Calculated properties

Crystal  Space group  Case  Method  Remark  Result
YCd3  Fm-3m  r2SCAN structure  r²SCAN + Boltzmann transport with a constant relaxation time  this method missed its lab check on Hall coefficients for a constant mean free path  ordinary weak-field Hall coefficient at 295 K (negative if electron-like) -4.06 ×10⁻¹⁰ m³/C
B1 C3 Lu3  Cmcm  r2SCAN-relaxed structure, a < b < c  LAK + Boltzmann transport with a constant relaxation time  the same calculation in r2SCAN missed its lab check on Hall coefficients for a constant mean free path  ordinary weak-field Hall coefficient at 295 K (negative if electron-like) (field along a) -20.8 ×10⁻¹⁰ m³/C; ordinary weak-field Hall coefficient at 295 K (negative if electron-like) (field along b) -17.6 ×10⁻¹⁰ m³/C; ordinary weak-field Hall coefficient at 295 K (negative if electron-like) (field along c) 38.1 ×10⁻¹⁰ m³/C; ordinary weak-field Hall coefficient at 295 K (negative if electron-like) (averaged over directions) -0.090 ×10⁻¹⁰ m³/C
Mg1 P1 Pt5  P4/mmm  structure optimized with r2SCAN  PBEsol + Boltzmann transport with a constant mean free path  the same calculation in r2SCAN missed its lab check  ordinary weak-field Hall coefficient at 295 K (negative if electron-like) (field along a) 5.65 ×10⁻¹⁰ m³/C; ordinary weak-field Hall coefficient at 295 K (negative if electron-like) (field along c) 1.63 ×10⁻¹⁰ m³/C; ordinary weak-field Hall coefficient at 295 K (negative if electron-like) (averaged over directions) 4.31 ×10⁻¹⁰ m³/C
As7 Lu2 Ni12  P-6  structure optimized with r2SCAN  r²SCAN + Boltzmann transport with a constant relaxation time  this method missed its lab check on Hall coefficients for a constant mean free path; so anisotropic that a polycrystal's value can lie far from the mean  ordinary weak-field Hall coefficient at 295 K (negative if electron-like) (field along a) 3.35 ×10⁻¹⁰ m³/C; ordinary weak-field Hall coefficient at 295 K (negative if electron-like) (field along c) 12.5 ×10⁻¹⁰ m³/C; ordinary weak-field Hall coefficient at 295 K (negative if electron-like) (averaged over directions) 6.41 ×10⁻¹⁰ m³/C
Al1 Hf3 N1  Cmcm  r2SCAN-optimized geometry with lattice parameters a < c < b  r²SCAN + Boltzmann transport with a constant relaxation time  this method missed its lab check on Hall coefficients for a constant mean free path; so anisotropic that a polycrystal's value can lie far from the mean  ordinary weak-field Hall coefficient at 295 K (negative if electron-like) (field along a) 15.0 ×10⁻¹⁰ m³/C; ordinary weak-field Hall coefficient at 295 K (negative if electron-like) (field along b) 0.681 ×10⁻¹⁰ m³/C; ordinary weak-field Hall coefficient at 295 K (negative if electron-like) (field along c) -2.47 ×10⁻¹⁰ m³/C; ordinary weak-field Hall coefficient at 295 K (negative if electron-like) (averaged over directions) 4.39 ×10⁻¹⁰ m³/C
Al2 Li3  R-3m  structure optimized with r2SCAN  PBEsol + Boltzmann transport with a constant mean free path  the same calculation in r2SCAN missed its lab check  ordinary weak-field Hall coefficient at 295 K (negative if electron-like) (field along a) 2.40 ×10⁻¹⁰ m³/C; ordinary weak-field Hall coefficient at 295 K (negative if electron-like) (field along c) 6.50 ×10⁻¹⁰ m³/C; ordinary weak-field Hall coefficient at 295 K (negative if electron-like) (averaged over directions) 3.76 ×10⁻¹⁰ m³/C
Li3 Tl1  Fm-3m  structure optimized with r2SCAN  LAK + Boltzmann transport with a constant mean free path  the same calculation in r2SCAN missed its lab check  ordinary weak-field Hall coefficient at 295 K (negative if electron-like) 0.623 ×10⁻¹⁰ m³/C
Te1 Zr3  I-4  structure optimized with r2SCAN  r²SCAN with spin–orbit coupling + Boltzmann transport with a constant relaxation time  the same calculation in r2SCAN missed its lab check on Hall coefficients for a constant mean free path  ordinary weak-field Hall coefficient at 295 K (negative if electron-like) (field along a) -2.40 ×10⁻¹⁰ m³/C; ordinary weak-field Hall coefficient at 295 K (negative if electron-like) (field along c) 10.4 ×10⁻¹⁰ m³/C; ordinary weak-field Hall coefficient at 295 K (negative if electron-like) (averaged over directions) 1.88 ×10⁻¹⁰ m³/C
Al4 Lu1 Ni1  Cmcm  r2SCAN-optimized geometry with lattice parameters a < c < b  PBEsol + Boltzmann transport with a constant relaxation time  the same calculation in r2SCAN missed its lab check on Hall coefficients for a constant mean free path; so anisotropic that a polycrystal's value can lie far from the mean  ordinary weak-field Hall coefficient at 295 K (negative if electron-like) (field along a) 2.36 ×10⁻¹⁰ m³/C; ordinary weak-field Hall coefficient at 295 K (negative if electron-like) (field along b) 1.07 ×10⁻¹⁰ m³/C; ordinary weak-field Hall coefficient at 295 K (negative if electron-like) (field along c) 0.451 ×10⁻¹⁰ m³/C; ordinary weak-field Hall coefficient at 295 K (negative if electron-like) (averaged over directions) 1.29 ×10⁻¹⁰ m³/C
Rh1 Sr2  Fm-3m  structure optimized with r2SCAN  r²SCAN with spin–orbit coupling + Boltzmann transport with a constant relaxation time  the same calculation in r2SCAN missed its lab check on Hall coefficients for a constant mean free path; the lattice has imaginary phonons at 295 K in one or more functionals  ordinary weak-field Hall coefficient at 295 K (negative if electron-like) -2.80 ×10⁻¹⁰ m³/C
D0a MoNi3  -  a < c < b  r²SCAN + Boltzmann transport with electron-phonon scattering  this method missed its lab check on Hall coefficients for a constant mean free path; so anisotropic that a polycrystal's value can lie far from the mean  ordinary weak-field Hall coefficient at 295 K (negative if electron-like) (field along a) 2.42 ×10⁻¹⁰ m³/C; ordinary weak-field Hall coefficient at 295 K (negative if electron-like) (field along b) 0.442 ×10⁻¹⁰ m³/C; ordinary weak-field Hall coefficient at 295 K (negative if electron-like) (field along c) 0.677 ×10⁻¹⁰ m³/C; ordinary weak-field Hall coefficient at 295 K (negative if electron-like) (averaged over directions) 1.18 ×10⁻¹⁰ m³/C; phonon-limited Hall mobility at 295 K (from the means over directions) 5.5 cm²/(V s)
La1 Pt5  P6/mmm  structure optimized with r2SCAN  r²SCAN with spin–orbit coupling + Boltzmann transport with a constant mean free path  the same calculation in r2SCAN missed its lab check; so anisotropic that a polycrystal's value can lie far from the mean  ordinary weak-field Hall coefficient at 295 K (negative if electron-like) (field along a) 1.67 ×10⁻¹⁰ m³/C; ordinary weak-field Hall coefficient at 295 K (negative if electron-like) (field along c) 5.54 ×10⁻¹⁰ m³/C; ordinary weak-field Hall coefficient at 295 K (negative if electron-like) (averaged over directions) 2.96 ×10⁻¹⁰ m³/C
antiperovskite Sc3InC  -  structure optimized with r2SCAN  LAK + Boltzmann transport with a constant relaxation time  the same calculation in r2SCAN missed its lab check on Hall coefficients for a constant mean free path; its Fermi surface is small, so slight doping could change this greatly  ordinary weak-field Hall coefficient at 295 K (negative if electron-like) -119 ×10⁻¹⁰ m³/C
B2 La1 Ru3  P6/mmm  structure optimized with r2SCAN  HSE06 + Boltzmann transport with a constant mean free path  the same calculation in r2SCAN missed its lab check  ordinary weak-field Hall coefficient at 295 K (negative if electron-like) (field along a) 0.928 ×10⁻¹⁰ m³/C; ordinary weak-field Hall coefficient at 295 K (negative if electron-like) (field along c) 0.913 ×10⁻¹⁰ m³/C; ordinary weak-field Hall coefficient at 295 K (negative if electron-like) (averaged over directions) 0.923 ×10⁻¹⁰ m³/C
Ca1 Ni4 Sn2  I4/mcm  structure optimized with r2SCAN  HSE06 + Boltzmann transport with a constant mean free path  the same calculation in r2SCAN missed its lab check; so anisotropic that a polycrystal's value can lie far from the mean  ordinary weak-field Hall coefficient at 295 K (negative if electron-like) (field along a) -1.91 ×10⁻¹⁰ m³/C; ordinary weak-field Hall coefficient at 295 K (negative if electron-like) (field along c) -3.96 ×10⁻¹⁰ m³/C; ordinary weak-field Hall coefficient at 295 K (negative if electron-like) (averaged over directions) -2.59 ×10⁻¹⁰ m³/C
Bi2 Nb3 S6  P63/mcm  structure optimized with r2SCAN  PBEsol + Boltzmann transport with a constant relaxation time  the same calculation in r2SCAN missed its lab check on Hall coefficients for a constant mean free path  ordinary weak-field Hall coefficient at 295 K (negative if electron-like) (field along a) 11.2 ×10⁻¹⁰ m³/C; ordinary weak-field Hall coefficient at 295 K (negative if electron-like) (field along c) 42.4 ×10⁻¹⁰ m³/C; ordinary weak-field Hall coefficient at 295 K (negative if electron-like) (averaged over directions) 21.6 ×10⁻¹⁰ m³/C